First-principles data

DFT-PBE run on ordered In0.5Ga0.25Al0.25N (P3m1), under biaxial strain of -1% in the (0001) plane finished: hole conductivity effective mass (directional harmonic mean) = 0.295 m_e
revTPSS run on CaMgS2 (P4/mmm) finished: hole conductivity effective mass (directional harmonic mean) = 0.467 m_e
DFT-PBE run on ordered Ga0.6In0.2Al0.2N (Cm) (remark: doubtful) finished: hole conductivity effective mass (directional harmonic mean) = 0.670 m_e
r2SCAN+rVV10 run on O9Pb3TiZr2 (Cmmm) (remark: doubtful) finished: hole conductivity effective mass (directional harmonic mean) = 0.510 m_e